Calculated properties

Q: What does r2SCAN+rVV10 give for H$_\text{i}^{0}$ in Mn$_{6}$N in C2/m, no. 12 (supercell of 28 atoms)?
A: The electronic density of states near the Fermi level (within about 0.4 eV) is 1.068 states/eV per atom.

Q: What does DFT-PBEsol give for Vac$_\text{Ge}^{0}$ (site 3 of 3) in HfMn$_{6}$Ge$_{6}$ in P6/mmm, no. 191 (pure-element reservoirs, 39-atom supercell)?
A: The formation energy E$_{f}$ is 2.58 eV.

Q: What does DFT-HSE06 give for a (001) film of Pt6Ni2Al (about 8 Å thick (on the ordered crystal's own axes))?
A: The electronic density of states near the Fermi level (within about 0.2 eV) is 0.405 states/eV per atom, the spin polarization near the Fermi level is -7.50 % and the maximum local spin moment is 1.432 μB.

Q: What does optB88-vdW give for a neutral Br vacancy (site 1 of 3) in K2CuBr3 in Pnma (48-atom cell)?
A: The M$_{tot}$ per cell is 1 μB and the maximum local spin moment is 0.514 μB.

Task: estimate the DFT-r2SCAN result for the (001) facet of LaNiSnSi in Cmcm, no. 63 (8.6-Å-thick slab).
Answer: mean nearest-neighbour (NN) spacing 2.575 angstrom, separation of the film's two opposite outermost atomic planes 7.225 angstrom and closest atom–atom distance 2.247 angstrom

Q: What does DFT-r2SCAN give for the (110) facet of Rh$_{5}$NiAl$_{4}$ in P4/mmm, no. 123 (8.4-Å-thick slab)?
A: The workfunction is 4.79 eV.

Q: What does DFT (LDA) give for a neutral Al vacancy (next to 6 Ni) in Hf2Ni3CuAl2 in P3m1 (32-atom cell)?
A: The electronic density of states near the Fermi level (within about 0.4 eV) is 0.592 states/eV per atom.

Q: What does r2SCAN+SOC give for Y substituting for Ca (site 2 of 3) in SrCa6Mg2 in P4/mmm (1 in 24) (remark: doubtful: it includes the strain energy of another functional's geometry)?
A: The ΔE$_{sub}$ is 0.39 eV.

Q: What does DFT-r2SCAN give for Ti$_{15}$Te$_{11}$Br in Cm, no. 8?
A: The lattice parameter along the a axis is 14.37 angstrom, the cell parameter along the b axis is 11.21 angstrom and the unit-cell parameter c is 10.13 angstrom.

Q: What does DFT-r2SCAN give for Vac$_\text{Hf}^{0}$ in HfTaC$_{2}$ in R$\bar{3}$m, no. 166 (supercell of 28 atoms)?
A: The average outward breathing displacement of the defect's nearest neighbours is 0.071 angstrom and the max. displacement of host atoms is 0.093 angstrom.

Task: estimate the DFT-r2SCAN result for a (010) slab of Rb2PdPtO4 in No. 38 (12.1 Å film).
Answer: electronic density of states near the Fermi level (within about 0.2 eV) 0.736 states/eV per atom

Task: estimate the SCAN+rVV10 result for Sr substituting for Ba in BaUO4 in Pbcm (1 in 4).
Answer: ΔE$_{sub}$ 0.12 eV

Q: What does DFT-PBEsol give for Ba$_{2}$SrAg$_{12}$ in Fmmm, no. 69?
A: The mean interatomic distance between barium and its 16 nearest neighbouring atoms is 3.562 angstrom.

Task: estimate the DFT-r2SCAN result for the (11$\bar{2}$0) facet of PbSnPo$_{2}$ in R$\bar{3}$m, no. 166 (9.2-Å-thick slab).
Answer: ionization potential 4.52 eV

Task: estimate the DFT-r2SCAN result for the (100) surface of Ta2Si in Pnma (6.7 Å film).
Answer: mean nearest-neighbour (NN) spacing 2.560 angstrom, separation of the film's two opposite outermost atomic planes 5.382 angstrom and closest atom–atom distance 2.498 angstrom

Q: What does vdW-DF-cx give for the (110) surface of ScHfIrCu in F-43m (4.5 Å film) (remark: doubtful: it includes the strain energy of another functional's geometry)?
A: The specific surface energy is 1.94 J m⁻².